Compound; Symmetry; measured; Method; Result
zircon-type ThGeO4; -; density = 7.16 g/cm³ (zircon (β), X-ray density); r2SCAN; "density 7.09 g/cm³; energy above competing phases -9 meV/atom; cohesive energy 6.55 eV/atom"
tetragonal LiNdCl4; I41/a; -; r2SCAN+rVV10; "density 3.44 g/cm³; energy above competing phases 19 meV/atom"